Calculated properties

| formula | case | method | remark | result |
|---|---|---|---|---|
| the reactant complex of the gas-phase protolysis RhCl(CO)2 + CH3C(O)OH → Rh(CH3C(O)O)(CO)2 + HCl | singlet | PW6B95-D3(BJ)//ωB97X-D3(BJ) | not checked against measurements | H − H(separated reactants) at 298 K -133.1 kJ mol⁻¹ |
| a-SiO$_{2}$ with free OH at 1.4 per nm² | ligand transfer O* + SOBr2 → O-SOBr* + Br*, which hands Br to a top Si atom (originally bonded to 4 O), 1.45 nm² cell | r²SCAN+rVV10 | not checked against measurements; a lower path may exist; one patch of a glass that a learned potential made; the barrier may be largely the molecule's release from another site; the site is in a strained three-membered ring; the surface is metastable, as it has a lower form | reaction barrier with respect to the adsorbed reactant 1.72 eV; energy of the TS referenced to the separated reactants 0.92 eV; E$_{b}$,rev 1.99 eV; highest overall barrier between any state and a later state on the energy profile 1.72 eV |
| amorphous indium gallium zinc oxide with an atomic ratio of In:Ga:Zn = 1:1:2 | Zn atom (neighbours O at 1.95, 1.98, 2.04 and 2.10 Å; nearest metal Zn at 2.85 Å; 3.1 Å from the defect) at an O vacancy with one H 4.7 Å away (charge 0; as H on metal; the missing O was bonded to 1 In and 2 Zn; the metals nearest to the vacant site are In at 1.6 Å, Zn at 2.2 Å, Zn at 2.4 Å, Zn at 3.1 Å and Ga at 3.4 Å) | HSE06 on r²SCAN geometries | a learned potential made the glass; it may ionize in a larger cell; this form is never the stable one in HSE06 | spin-up minus spin-down s-electron count in the atomic PAW sphere 0.001 electrons; atomic p spin population (PAW sphere) 0.000 electrons; d-orbital spin population in the atom's PAW sphere 0.000 electrons |
| H$_{2}$O* decomposition to OH* and H* on the (211) face of rhodium carrying 1.7 acetylacetonate groups per square nanometer | 1.78 nm² cell, acac: acetylacetonate | harmonic transition-state theory on optB88-vdW//rev-vdW-DF2 | the same calculation in rev-vdW-DF2 missed its lab check on clean surfaces' barriers; any barrier to entering the layer is left out | log10(reaction probability per collision from the gas) at 300 °C, site blocking by the layer ignored -2.2 |
| Ag_4 on clean rutile TiO$_{2}$(110) | unreacted with the surface | HSE06+D3(BJ)//r²SCAN+rVV10 | the same calculation in r2SCAN+rVV10 missed its lab check; the program warned about an electronic state; depends on the slab's thickness | flat-lying to heaped or upright conversion energy 0.09 eV |
| rearranged form of bare C54-TiSi2(001), after adsorbing 15.3 N per nm² | reaction N(g) → N(surface), 1.57 nm² cell | rev-vdW-DF2//r²SCAN+rVV10 | not checked against measurements; a rebuilt layer, which a real surface needn't reach | average ΔE of reaction over the coverage range from zero to the present coverage -6.68 eV |
| aluminium nitride | Pd dopant on an Al site, charge -2, spin 1/2, about Cs symmetry, nucleus: Pd with 4 N at 2.15 to 2.31 Å, part of the defect and with the most spin | r²SCAN on HSE06 geometries | - | ∫(ρ↑ − ρ↓) dV over the atom's Voronoi cell 0.662 electrons |
| Cl-covered Au(111) at a coverage of 4.6 Cl atoms/nm², starting from the clean surface | removal of one surface atom as AuCl(g), 0.87 nm² cell | rev-vdW-DF2//r²SCAN+rVV10 | not checked against measurements; an upper bound | energy of removal at the most favourable site found, using surface ligands where any are needed 3.06 eV |